Simulation summary

According to r2SCAN, ZnPtF₆ (P3̄1c) has a root-mean-square displacement of Zn along one axis at 0 K of 0.042 angstrom, a root-mean-square displacement of Pt along one axis at 0 K of 0.029 angstrom and a root-mean-square displacement of F along one axis at 0 K of 0.061 angstrom.
At the r2SCAN level, SmCoGe2 (Cmcm) shows a root-mean-square displacement of Sm along one axis at 0 K of 0.034 angstrom, a root-mean-square displacement of Co along one axis at 0 K of 0.042 angstrom and a root-mean-square displacement of Ge along one axis at 0 K of 0.041 angstrom.